| Compound | Symmetry | System | Functional | Remark | Formation energy E_f [eV] |
|---|---|---|---|---|---|
| rutile VO2 | P42/mnm | neutral O vacancy, 24-atom cell, O-rich | LDA | - | 4.38 |
| tetragonal K3Ta2NbO9 | #123 | neutral antisite niobium on the tantalum sublattice, 30-atom supercell, referenced to the pure elements | MACE-MPA-0 (machine-learned potential) | doubtful: the cells may differ in a second way, such as a distortion that only some of them made, so their differences needn't come from the stated change | 1.10 |
| α-cristobalite silicon(IV) oxide | #92 | neutral silicon-site vacancy, Si-rich environment, 24 atoms per supercell | r2SCAN | doubtful: it includes the strain energy of another functional's geometry | 16.91 |
| orthorhombic SnSi3Ge4 | #25 | neutral silicon-site vacancy (site 2 of 2), 32-atom supercell, referenced to the pure elements | PBEsol | - | 2.31 |
| fcc metallic silver | - | neutral interstitial silver, 27-atom supercell, referenced to the pure elements | PET-OMat-S (machine-learned potential) | - | 3.87 |
| cubic barium zirconium oxide | - | neutral lithium interstitial, 40-atom supercell, referenced to the pure elements | SevenNet-l3i5+D3(BJ) (machine-learned potential) | - | 0.58 |
| trigonal InGaAlAs3 | #156 | neutral antisite aluminum on the gallium sublattice, 24-atom supercell, referenced to the pure elements | PBEsol+D3(BJ) | - | -0.22 |
| tetragonal Sr2RuNbO6 | #87 | neutral oxygen-site vacancy (6-fold site), 30-atom supercell, referenced to the pure elements | MS2 | doubtful: it includes the strain energy of another functional's geometry | 5.14 |